crystal  system  theory  remark  result
short-circuited metal-insulator-metal stack (metal: Mo(110), insulator: wurtzite Al0.67Sc0.33N(0001))  8 cation planes thick, ordered alloy with zigzag chains of the rarer cation, bcc Mo strained to fit the film, abrupt single-domain model, with Pt in place of the metal of the electrode's first plane at its top interface  PBEsol on r2SCAN+rVV10 geometries  not checked against measurements; an electrode reconstructed  difference between the polarities in the two interfaces' mean electron barrier (polarized up minus down) -0.23 eV; energy difference between the polarities (polarized up minus down) -1.46 J/m²
MFM capacitor at V = 0 (film: Pca21 Hf0.5Zr0.5O2 (001), both electrodes: TiN (111) with Ti termination)  8 cation planes thick, ordered alloy, rock-salt TiN strained to fit the film, abrupt single-domain model, polarization counted from cubic fluorite, with Mo in place of the metal of the electrode's first plane at its top interface  PBEsol on r2SCAN+rVV10 geometries  not checked against measurements  difference between the polarities in the two interfaces' mean electron barrier (polarized up minus down) 0.52 eV; energy difference between the polarities (polarized up minus down) -1.08 J/m²
shorted capacitor of wurtzite Al0.67Sc0.33N (0001) on Pt(111) and under Zr-ended ZrN(111)  8 cation planes thick, ordered alloy with zigzag chains of the rarer cation, fcc Pt and rock-salt ZrN strained to fit the film, abrupt single-domain model  LDA on r2SCAN+rVV10 geometries  not checked against measurements; a band edge may be pinned at the Fermi level  difference between the polarities in the two interfaces' mean electron barrier (polarized up minus down) -0.55 eV
a shorted capacitor of polar (Pca21) ZrO2 (001) between W(110) electrodes  8 cation planes thick, bcc W strained to fit the film, abrupt single-domain model, polarization counted from cubic fluorite, with 1/2 O removed and 1/2 N added for each outermost cation at its top interface  LDA on r2SCAN+rVV10 geometries  not checked against measurements  difference between the polarities in the two interfaces' mean electron barrier (polarized up minus down) -0.21 eV; energy difference between the polarities (polarized up minus down) -0.04 J/m²
short-circuited Ir/o-Hf0.5Zr0.5O2/Ir heterostructure (polar Pca2_1 phase, all layers (111)-oriented)  6 cation planes thick, ordered alloy, fcc Ir strained to fit the film, abrupt single-domain model, polarization counted from cubic fluorite, with 1 O added for each outermost cation at its top interface  r2SCAN+rVV10  not checked against measurements  difference between the polarities in the two interfaces' mean electron barrier (polarized up minus down) -0.13 eV; energy difference between the polarities (polarized up minus down) -1.16 J/m²; voltage on the top electrode that makes both polarities equally stable (to first order) 1.86 V
ferroelectric orthorhombic (Pca2_1) Hf0.5Zr0.5O2(001) sandwiched between short-circuited Si-terminated CoSi2(001) electrodes  8 cation planes thick, ordered alloy, fluorite-type CoSi2 strained to fit the film, abrupt single-domain model, polarization counted from cubic fluorite, with 1/2 H added for each outermost cation at its top interface  r2SCAN+rVV10  not checked against measurements; the electrode is strained by up to 5.1%  difference between the polarities in the two interfaces' mean electron barrier (polarized up minus down) -0.23 eV; energy difference between the polarities (polarized up minus down) 0.55 J/m²; voltage on the top electrode that makes both polarities equally stable (to first order) -0.52 V
zero-bias MIM junction of FE Hf0.5Zr0.5O2(111) (Pca2_1) with Ru(0001) on both sides  6 cation planes thick, ordered alloy, hcp Ru strained to fit the film, abrupt single-domain model, polarization counted from cubic fluorite, with V in place of all the outermost cations and 1/2 O added for each outermost cation at its top interface  PBEsol on r2SCAN+rVV10 geometries  not checked against measurements; sensitive to spin  difference between the polarities in the two interfaces' mean electron barrier (polarized up minus down) 0.19 eV
MFM capacitor at V = 0 (film: Pca21 Hf0.5Zr0.5O2 (001), both electrodes: TaN (111) with Ta termination)  8 cation planes thick, ordered alloy, rock-salt TaN strained to fit the film, abrupt single-domain model, polarization counted from cubic fluorite, with 1 O added for each outermost cation at its top interface  RPBE on r2SCAN+rVV10 geometries  not checked against measurements; an electrode reconstructed  difference between the polarities in the two interfaces' mean electron barrier (polarized up minus down) -0.42 eV; energy difference between the polarities (polarized up minus down) 0.19 J/m²
zero-bias MIM junction of FE Hf0.5Zr0.5O2(001) (Pca2_1) with W(110) on both sides  thickness 8 cation planes, ordered alloy, bcc W electrodes strained onto the film, abrupt single-domain, P with respect to cubic fluorite, top interface with its first electrode layer replaced by Mo  r2SCAN+rVV10  not checked against measurements  difference between the polarities in the two interfaces' mean electron barrier (polarized up minus down) -0.27 eV; energy difference between the polarities (polarized up minus down) 0.20 J/m²; voltage on the top electrode that makes both polarities equally stable (to first order) -0.17 V
a shorted capacitor of tetragonal (P4mm) PbZr0.5Ti0.5O3 (001) between Rh-ended RhAl(001) electrodes  16 cation planes thick, ending in (Zr,Ti)O2 below and PbO above, ordered alloy, CsCl-type RhAl strained to fit the film, abrupt single-domain model  TASK on r2SCAN+rVV10 geometries  not checked against measurements; the electrode is strained by up to 5.2%; a band edge is near the Fermi level in r2SCAN+rVV10, so carriers may spill into the film  difference between the polarities in the two interfaces' mean electron barrier (polarized up minus down) 0.54 eV
WZ Al0.67Sc0.33N(0001) between (0001)-oriented ruthenium plates with no voltage across them  8 cation planes thick, ordered alloy with zigzag chains of the rarer cation, hcp Ru strained to fit the film, abrupt single-domain model, with 1 N added for each outermost cation at its top interface  LDA on r2SCAN+rVV10 geometries  not checked against measurements  difference between the polarities in the two interfaces' mean electron barrier (polarized up minus down) -0.22 eV; energy difference between the polarities (polarized up minus down) -2.58 J/m²
MFM capacitor at V = 0 (film: Pca21 HfO2 (001), both electrodes: TiN (111) with Ti termination)  8 cation planes thick, rock-salt TiN strained to fit the film, abrupt single-domain model, polarization counted from cubic fluorite, with 1/2 O removed for each outermost cation at its top interface  RPBE on r2SCAN+rVV10 geometries  not checked against measurements; electrons in the film probably pin an interface's barrier  difference between the polarities in the two interfaces' mean electron barrier (polarized up minus down) -0.53 eV